Calculated properties

half-monolayer (2×1) phase of O in triply coordinated sites on Mo(110), Si atom (in C3H9Si; bonded to 3 C, and to O of the surface) of the adsorbed product of the step SiMe3(NMe2) → SiMe3* + NMe2*, coverage 0.89 per nm² by r²SCAN+rVV10 (remark: the product may have lower forms) → silicon–carbon bond length 1.86 Å, Si–O(surf) bond length 1.71 Å, vertical offset Δz from the highest non-H atom of the pre-adsorption surface 2.0 Å
interstitial H near the interface of amorphous Al2O3 on amorphous SiO2, 4.9 Å into the amorphous Al2O3 from interface 2, bonded to 1 O at charge +1, bonded to 2 Al at charge -1 by HSE (remark: one site in one model; a metastable level; the H stays a proton, with its electrons on the stack's own atoms; this method missed its lab check; includes rebonding) → optical (vertical) transition level ε<sub>opt</sub>(0→+1) with respect to the valence band maximum of amorphous Al<sub>2</sub>O<sub>3</sub> 2.68 eV, energy gained by relaxing the defect in charge state +1 from the geometry of charge state 0 2.64 eV, mass-weighted structural difference between the equilibrium geometries in charge states +1 and 0 10.9 amu^½ Å
amorphous mixed oxide of indium, gallium and zinc in the atomic proportions 1:3:6, Zn atom (bonded to 4 O; 3.84 Å from the defect) (the higher in coupling of 2 such) at an O vacancy holding one H (charge -1; as H on metal; the missing O was bonded to 2 Ga and 1 Zn; nearest metals Ga at 1.8 Å, Zn at 2.0 Å, Ga at 2.4 Å, Zn at 2.5 Å and Zn at 3.1 Å) by LAK on r²SCAN geometries (remark: such values missed their lab check; a learned potential made the glass; it may ionize in a larger cell; metals trap two of the electrons, and in HSE06 such forms are almost never as stable as charge +1; the sign means little, as η is near 1) → ⁶⁷Zn NQCC (C_Q) 18.5 MHz
the gas-phase dissociative electron attachment e⁻ + SiH(NMe2)3 → Si(NMe2)3 + H⁻ by ωB97M-V//ωB97X-D3(BJ) (remark: not checked against measurements) → minimum energy thermochemically required for the reaction at 0 K 3.29 eV